Computed values

Sn₂MgO₅ [Cc], temperature: 300 by r2SCAN meta-GGA → lattice thermal conductivity along the most conductive direction at room temperature (BTE, r2SCAN) 10.59 W m⁻¹ K⁻¹, isotopically pure average lattice thermal conductivity at room temperature (r2SCAN, BTE) 9.70 W m⁻¹ K⁻¹, 4-phonon to total scattering rate ratio for heat-carrying modes (phonon BTE, r2SCAN, 300 K) 5.5 %, phonon mean free path at 50% cumulative lattice thermal conductivity at room temperature (BTE, r2SCAN) 64.2 nm, κ_lat along the a axis at room temperature from the phonon Boltzmann equation in r2SCAN 8.71 W m⁻¹ K⁻¹, component of the lattice thermal conductivity tensor along b at room temperature (DFT-r2SCAN, BTE) 9.51 W m⁻¹ K⁻¹
BiLa₄Te₇ [P4̄2m] by r2SCAN+rVV10 → volume 31.9 Å^3/atom
SnLaO [R3̄m] by HSE06 hybrid DFT → calculated min. direct gap 0.94 eV, crystal density 6.48 g/cm3, decomposition energy (negative if stable) 96 meV per atom
Sc4O [I41/amd] by r2SCAN+rVV10 → principal plasma energy ratio ħω_p,mid/ħω_p,max 1, flat-surface solar absorptance 46 %, visible light transmission (VLT) at 10 nm film thickness 38 %, −ε′/ε″ (633 nm) 0.27, 633 nm reflectivity 52 %, polarised reflectance contrast ΔR at 633 nm 2 points
zinc-blende ZnS [F4̄3m] by r2SCAN meta-GGA → static dielectric constant κ 8.5 [observed: static permittivity 8.3 (β)]
Mn8Ge [Fmmm], (113) surface by r2SCAN meta-GGA → work function φ 3.80 eV
Al₉Cu₄Sc₁₁ [Cmmm], (111) surface by r2SCAN meta-GGA → surface formation energy 1.60 J/m2
BaB₂S₄ [Cc] by HSE06 hybrid DFT → calculated band-gap energy 3.68 eV
Ga₄SrSe₇ [Pmn2₁] by r2SCAN+rVV10 → volume 26.1 Å^3/atom
Sc6Ni2Cd [Immm], wavelength: 210, thickness: 10 by r2SCAN meta-GGA → CIE 1976 colour parameter b* 2, C*_ab 3, flat-surface solar absorptance 43 %, visible light transmission (VLT) at 10 nm film thickness 31 %, bandwidth of hyperbolic dispersion 0.00 eV, polarised reflectance contrast ΔR at 210 nm 5 points
Au₄Ba₅ [Cmce] by Meep, on r2SCAN → polarization extinction ratio (PER) of the wire grid at 248 nm 25.9 dB, wire-grid transmission for the passed polarisation at 248 nm 44 %
CoCu₂YBa₂O₇ [Ima2] by r2SCAN meta-GGA → volume 13.9 Å^3/atom
SnPdSe₂ [Imma], (100) surface by r2SCAN+rVV10 → surface formation energy 0.30 J/m2
Tm4ZrN5 [I4/m] by r2SCAN meta-GGA → K_0 205 GPa
Li2Si3O7 [Pbcm] by r2SCAN meta-GGA → formation energy from the elements -2.88 eV atom⁻¹
CdBaAsH [P4/nmm] by r2SCAN+rVV10 → K_0 41 GPa